- alpha-alumina (space group R-3c), defect pair of an O monovacancy and Al-site La, charge +1, spin 1/2, about C1 symmetry, nucleus: Al with 5 O at 1.78 to 2.00 Å, 2.94 Å from the atom with the most spin: PBEsol on HSE06 geometries (remark: the isotropic part lacks core polarization) ²⁷Al Fermi contact coupling A_iso 95.8 MHz, ²⁷Al anisotropic hyperfine constant b (A∥ = a + 2b) 10.5 MHz
- wurtzite AlN (space group P63mc), Ca on Al's site next to Zn on Al's site, charge 0, spin 1, about C1 symmetry, nucleus: Al with 4 N at 1.86 to 1.88 Å, 5.32 Å from the atom with the most spin: DFT-HSE06 (remark: the isotropic part lacks core polarization) ²⁷Al Fermi contact coupling A_iso -12.4 MHz, ²⁷Al anisotropic hyperfine constant b (A∥ = a + 2b) 0.38 MHz